Formula & Space group & System & Method & Remark & Result \\
\hline
bare monoclinic HfO2(001) & - & surface Hf atom (bonded to 6 O and H; 1.2 Å below the adsorbate-free surface's top heavy atom) beside intact adsorbed trisilylamine, coverage 0.95 per nm² & PBEsol ΔSCF on r2SCAN+rVV10 geometries & its lab check passed, but had no case like this; the surface is metastable, as it has a lower form; at best metastable, as a reacted form is lower; a bond of the surface opens; less sure for a transition metal in a compound & Hf 4f7/2 CLS relative to the substrate component 0.05 eV \\
amorphous In-Ga-Zn-O (In:Ga:Zn = 1:3:2) & - & O atom (bonded to 1 In and 2 Ga; 3.89 Å from the defect) at an O vacancy holding one H (charge -1; as H on metal; the missing O was bonded to 2 Ga and 1 Zn; nearest metals Ga at 1.6 Å, Zn at 1.7 Å, Ga at 1.9 Å, Ga at 2.9 Å and Zn at 3.4 Å) & LAK on r2SCAN geometries & such values missed their lab check; a learned potential made the glass; it may ionize in a larger cell; metals trap two of the electrons, and in HSE06 such forms are almost never as stable as charge +1 & electric quadrupole coupling constant C_Q of the O-17 nucleus -3.43 MHz \\
amorphous Ga-Zn oxide (Ga:Zn = 1:5) & - & Zn atom (bonded to 4 O; 3.79 Å from the defect) at an O vacancy (charge +2; the missing O was bonded to 4 Zn; nearest metals Zn at 2.1 Å, Zn at 2.4 Å, Zn at 2.5 Å, Zn at 2.5 Å and Zn at 3.0 Å) & LAK on r2SCAN geometries & such values missed their lab check; a learned potential made the glass & C_Q(⁶⁷Zn) -30.4 MHz \\
clean Ru(0001) surface & - & band of the symmetric Ru-B stretch of B bonded to three Ru (one mode per cell) at the reacting site after the step BH3 → BH2* + H*, 1.0 nm² supercell & r2SCAN+rVV10 & the product may have lower forms & mean length of the bonds involved in the stretch 2.081 Å; longitudinal Cartesian force constant between the bonded atoms 7.3 eV/Å² \\
Si(100)-2×1 saturated with one OH and one H per dimer (OH groups aligned on one side of the row) & - & band of the Si-O stretch of OH bonded to Si (mixed with the bend of OH bonded to Si; one mode per cell) at the reacting site after the step O-H* + HfCl4 → O-HfCl3* + HCl, 1.2 nm² supercell & DFT (PBEsol) & not checked against measurements; the product may have lower forms; rough, from few k-points & IR intensity per cell summed over both in-plane directions 120 km/mol \\
gaseous SiF(NMe2) & - & name: (dimethylamido)fluorosilicon & binary-encounter-Bethe (BEB) theory on Hartree-Fock orbitals with an ωB97M-V threshold & this method missed its lab check & σ$_{max}$ (total electron-impact ionization) 11.1 Å² \\
alpha-Al2O3 & R-3c & Pt on Al's site, charge -2, spin 1/2, about C1 symmetry, nucleus: O with 3 Al at 1.76 to 1.89 Å and 1 Pt at 2.02 Å, 2.02 Å from the atom with the most spin & HSE06 hybrid DFT & this charge is never the stable one & smallest-magnitude principal value of the ¹⁷O hyperfine tensor -0.07 MHz; oxygen-17 hyperfine interaction tensor eigenvalue with the middle absolute value -0.91 MHz; ¹⁷O A-tensor eigenvalue of largest magnitude -19.0 MHz; core contribution to the ¹⁷O Fermi contact term 3.81 MHz \\
clean W(110) surface & - & band of the antisymmetric W-O stretch of O bonded to Mo and two W (one mode per cell) at the reacting site after the step MoO2Cl2 → MoO2Cl* + Cl*, 1.1 nm² supercell & rev-vdW-DF2 & the product may have lower forms & mean length of the bonds involved in the stretch 2.165 Å \\
amorphous In-Zn mixed oxide with a molar In-to-Zn ratio of 1:1 & - & O atom (bonded to 3 In and 1 Zn; 3.78 Å from the defect) at interstitial H (charge +1; as a hydroxyl; nearest metals Zn at 2.5 Å, Zn at 2.5 Å, In at 2.7 Å, In at 3.0 Å and In at 3.0 Å) & HSE06 on r2SCAN geometries & such values missed their lab check; a learned potential made the glass & electric quadrupole coupling constant C_Q of the O-17 nucleus 4.06 MHz \\
amorphous In-Ga-Zn-O (In:Ga:Zn = 4:2:3) & - & O atom (bonded to 3 In and 1 Ga; 2.70 Å from the defect) at an O vacancy holding one H (charge -1; as H on metal; the missing O was bonded to 2 In and 1 Ga; nearest metals In at 1.8 Å, In at 1.8 Å, Ga at 2.1 Å, In at 3.1 Å and Ga at 3.2 Å) & r2SCAN meta-GGA & not checked against measurements; a learned potential made the glass; it may ionize in a larger cell; metals trap two of the electrons, and in HSE06 such forms are almost never as stable as charge +1; without the cell's charged background, about 0.2 eV higher per unit of positive charge; with the core hole its sign may differ & initial-state O 1s core-level binding energy shift relative to the O average in the defect-free film 0.38 eV; initial-state contribution to the O 1s binding energy shift, referenced to the same atom with no defect present -0.04 eV \\
the reaction Si2H6* → SiH3SiH2* + H* on Si-terminated NiSi2(111) precovered with 5.2 CH2CHCH2 per nm² & - & 1.15 nm² cell & RPBE//rev-vdW-DF2 & not checked against measurements; the surface itself rearranges; the layer rearranges into a lower form than its reference; the layer rearranges into a higher form than its reference, and a lower one may exist; the layer has a lower arrangement that the search missed; the search may have missed a lower arrangement of the layer & ΔE$_{r}$ (each adsorbed species calculated separately) 0.38 eV \\
amorphous In-Ga-Zn-O (In:Ga:Zn = 1:3:6) & - & Ga atom (bonded to 4 O; 3.67 Å from the defect) at an O vacancy (charge 0; the missing O was bonded to 2 Ga and 2 Zn; nearest metals Ga at 1.5 Å, Zn at 1.6 Å, Zn at 2.3 Å, Ga at 2.7 Å and Ga at 3.5 Å) & LAK on r2SCAN geometries & such values missed their lab check; a learned potential made the glass; the sign means little, as η is near 1 & ⁷¹Ga quadrupolar coupling constant C_Q -16.4 MHz \\